Calculated properties

At the r2SCAN+U level, CoFrF4 [P-1] shows a formation energy from the elements of -2.5 eV per atom.
According to r²SCAN, ZrCu [Pm-3m] has a formation energy from the elements of -0.1 eV per atom.
At the r²SCAN level, boron suboxide [R-3m] shows a formation energy from the elements of -0.8 eV per atom.
According to r²SCAN, Ga2Cu2MgY [P-3m1] has a formation energy from the elements of -0.4 eV per atom.
According to r²SCAN, AgNb6Se8 [P-3] has a formation energy from the elements of -0.9 eV per atom.
At the r²SCAN level, Al3Au2IrTiHf2 [Amm2] shows a formation energy from the elements of -0.8 eV per atom.
At the r²SCAN level, Cu5Pt6Sc [P2/m] shows a formation energy from the elements of -0.4 eV per atom.
According to r²SCAN, Ni3LaGe2 [P63/mmc] has a formation energy from the elements of -0.6 eV per atom.